r2SCAN gives SrMg5Ni2 (Immm) an imaginary dielectric function ε2 (interband only) at 0.5 eV of 93, an imaginary dielectric function ε2 (interband only) at 0.75 eV of 44, an imaginary dielectric function ε2 (interband only) at 1 eV of 28, an imaginary dielectric function ε2 (interband only) at 1.25 eV of 22, an imaginary dielectric function ε2 (interband only) at 1.5 eV of 15 and an imaginary dielectric function ε2 (interband only) at 2 eV of 17. r2SCAN gives tetragonal CaYIrAg (P4mm) a magnetization of 0.022 T and a spin polarisation at the Fermi level of 1 %. r2SCAN predicts that monoclinic SrBiO2(NO3) (Cm) has a conduction-band effective mass along b of 2.4 m0, an electron mass 8° off the ab-plane normal of 3.2 m0 and an electron effective mass me* at 8° from a of 14 m0. r2SCAN gives orthorhombic Hf5ZrZn6 (Immm) an atomic volume of 17.7 Å³/atom. r2SCAN predicts that orthorhombic AgCrSnSe3 (Cmcm) has a Vzz(Sn) of -14.7 ×10²¹ V/m² and a Sn-site field-gradient asymmetry parameter of 0.27. r2SCAN predicts that monoclinic Ti2Pd2Au3 (C2/m) has an E_form of -0.53 eV/atom. r2SCAN predicts that monoclinic ScSbO4 (C2/c) has an electron m* at 5° relative to the c axis of 0.39 m0, a conduction-band effective mass along b of 0.46 m0 and an electron mass in a direction 5° away from the perpendicular to the b–c plane of 0.72 m0. r2SCAN predicts that monoclinic Ca3Cu4Ga2 (C2/m) has a worst-axis ρ0λ of 40.1 ×10⁻¹⁶ Ω m². r2SCAN gives orthorhombic SrLaCuGe3 (Fmmm) an imaginary dielectric function ε2 (interband only) at 3 eV of 14 and an imaginary dielectric function ε2 (interband only) at 5 eV of 7.9. r2SCAN predicts that tetragonal InGa2Al2 (P4/mbm) has a DOS at the Fermi level of 0.39 per eV per atom. r²SCAN+rVV10 gives BaSrPd2As2 (P-3m1) a per-atom electron population of the occupied Ba(5p) states of 6.0, a centroid of the occupied Ba 5p PDOS (EF = 0) of -13.10 eV, a per-atom electron population of the occupied Pd(4d) states of 9.4, a centroid of the occupied Pd 4d PDOS (EF = 0) of -2.74 eV, a per-atom electron population of the occupied As(4s) states of 1.7 and a centroid of the occupied As 4s PDOS (EF = 0) of -10.54 eV. r2SCAN gives orthorhombic Ca6Ir2Ag (Immm) a spectral reflectance R(λ) at 450 nm of 49 %, a spectral reflectance R(λ) at 550 nm of 51 %, a spectral reflectance R(λ) at 633 nm of 57 % and a spectral reflectance R(λ) at 650 nm of 57 %.